compound & symmetry & method & remark & result \\
\hline
tetragonal Co2NiPt & P4/mmm & r2SCAN meta-GGA & - & highest magnetic moment on any atom 2.12 Bohr magnetons; μ_0M_s 1.24 T; magnitude of the spin polarisation of the Fermi-level density of states 56 %; energy gain of the FM state over the most stable alternative spin configuration 114 meV per magnetic atom \\
triclinic TiSi2O5 & P-1 & r²SCAN+U & the magnetic order is undecided & highest magnetic moment on any atom 0.70 Bohr magnetons; μ_0M_s 0.11 T; energy gain of the FM state over the most stable alternative spin configuration 0.0 meV per magnetic atom \\
tetragonal Mn2FeB2 & P4/mbm & r2SCAN meta-GGA & - & highest magnetic moment on any atom 2.38 Bohr magnetons; μ_0M_s 1.71 T; magnitude of the spin polarisation of the Fermi-level density of states 42 %; energy gain of the FM state over the most stable alternative spin configuration 47 meV per magnetic atom \\
triclinic Cu2VO5 & P-1 & HSE06 hybrid DFT & - & highest magnetic moment on any atom 0.74 Bohr magnetons; μ_0M_s 0.12 T \\